When BaGaAlTe4 (P4/nbm, no. 125) is calculated with DFT-r2SCAN, the directionally averaged hole effective mass (harmonic mean) is 0.658 m0.

When Pb substituting for As in Pd3As (P1) (1 in 8) is calculated with DFT-HSE06, the electronic DOS in a window of about ±0.4 eV centered on the Fermi energy is 0.324 states/eV per atom.